First-principles data

formula, space group, system, theory, remark, result
tetragonal CsKNa2Mg4Bi4, I4mm, -, PBEsol, -, theoretical density 4.788 g/cm3; avg. NN distance rNN 3.163 angstrom; a 6.760 angstrom; cell length c 17.47 angstrom; mean bond length at the K site for 9-fold coordination 3.783 angstrom; mean bond length at the Cs site for 9-fold coordination 3.863 angstrom
triclinic Y2Sc4As3Te3, P-1, -, MACE-MPA-0 (machine-learned potential), -, Hill shear modulus 43.28 GPa; VRH-averaged elastic modulus E 107.2 GPa; maximum zone-centre vibrational frequency of the computational cell 220.3 cm^-1; ΔH_mix relative to Sc2AsTe (R-3m) and Y2AsTe (R-3m) 15.33 meV/atom; ν_VRH 0.238; longitudinal wave speed cL in a polycrystal 4.793 km s⁻¹
wadsleyite (Mg2SiO4), -, "Bi on the Mg site (site 1 of 3), sublattice concentration 1/8", r2SCAN+D3(BJ), -, energy of substitution 8.54 eV
tetragonal Sr4SbTe2Cl, I4/mmm, "(100) surface plane, 6.5 Å thick film", r2SCAN, -, ionization potential (IP) 3.97 eV
triclinic Ta10Nb3, P-1, "neutral Ta-site vacancy (next to 8 Ta), in the tantalum-rich limit, using a cell of 26 atoms", HSE06, doubtful: it includes the strain energy of another functional's geometry, formation energy E_f 2.99 eV
Ta2Te3, -, "Cl on the Te site (site 2 of 3) in a sheet, sublattice concentration 1/18", HSE06, -, average DOS within approximately ±0.4 eV of the Fermi level 0.247 states/eV per atom
GaAl4PSb4, Imm2, -, r2SCAN+SOC, doubtful: it includes the strain energy of another functional's geometry, heat of formation -0.30 eV atom⁻¹
YbCu2, P63/mmc, "Pd substituting for Cu (site 1 of 2), 1 in 24", HSE06, doubtful: it includes the strain energy of another functional's geometry, energy of substitution -1.43 eV
orthorhombic NbPt2, Immm, -, PBEsol+DMFT, -, computed bandgap energy 0.00 eV
trigonal Ti10Si7, P-31m, "As on the Si site (12-fold site), sublattice concentration 1/14", HSE12s, -, average DOS within approximately ±0.4 eV of the Fermi level 0.491 states/eV per atom
LaTiSb2, P4/nmm, -, HSEsol, -, average DOS within approximately ±0.2 eV of the Fermi level 0.524 states/eV per atom
orthorhombic ErCoSi2, Cmcm, "(001) surface plane, 3.9 Å thick film", PBEsol+SOC, -, average DOS within approximately ±0.2 eV of the Fermi level 2.356 states/eV per atom; maximum local spin moment 2.287 μ_B; largest magnitude of the atomic orbital moment μL 3.292 μ_B
BaAg2In2, Cmme, "Cs substituting for Ba, 1 in 6", PBEsol, -, energy of substitution 1.75 eV
hexagonal LaNiBi, P63/mmc, "Sb on the Bi site, sublattice concentration 1/12", PBEsol, -, energy of substitution -0.75 eV
CoPS, Pca21, "(100) surface, 10.7 Å film", r2SCAN, -, electron affinity 4.95 eV
tetragonal Sc2AgAl2, P4/mbm, "Cd on the Ag site, sublattice concentration 1/6", r2SCAN+SOC, doubtful: it includes the strain energy of another functional's geometry, energy of substitution -0.05 eV
orthorhombic CdHgOSe, Pca21, "(100) surface plane, 16.7 Å thick film", r2SCAN, -, avg. NN distance rNN 2.286 angstrom; film thickness (nucleus to nucleus) 15.45 angstrom; minimum distance between any two atoms 2.090 angstrom
monoclinic BaO6Br2, C2/c, -, r2SCAN, -, computed width of the largest electronic gap close to EF 4.882 eV; computed gap between the highest occupied and lowest unoccupied levels 4.882 eV
tetragonal WPt6Ni, P4/mmm, -, HISS, -, average DOS within approximately ±0.4 eV of the Fermi level 0.400 states/eV per atom; spin polarization near EF -11.78 %; maximum local spin moment 0.993 μ_B
monoclinic Sc2Zr2O7, C2/m, "(110) surface plane, 15.8 Å thick film", mTASK, -, ionization potential (IP) 6.84 eV
tetragonal BaCo2Ge2, I4/mmm, "Zn on the Co site, with 10% zinc", HSE06, -, average DOS within approximately ±0.4 eV of the Fermi level 0.293 states/eV per atom
orthorhombic SnAl2O4, Ama2, "neutral Cu at an interstitial site, supercell of 42 atoms", PBEsol, -, net spin magnetization integrated over the cell 1 μ_B; maximum local spin moment 0.162 μ_B
Cs2CaCdI6, -, "(10-10)-oriented film, roughly 7 Å in thickness, outermost I sites occupied by Cl", HSE06, -, electron affinity 2.05 eV
cubic CaGa2O4, Fd-3m, "neutral Ca-site vacancy, supercell of 28 atoms", r2SCAN, -, average outward displacement of the defect's nearest neighbors 0.043 angstrom; greatest distance moved by any host atom 0.111 angstrom